{"compound": "Sr3CaAu4P4", "space_group": "C2/m, #12", "method": "r2SCAN+SOC", "energy of mixing from SrAuP and CaAuP in the P63/mmc structure [meV/atom]": 5.122}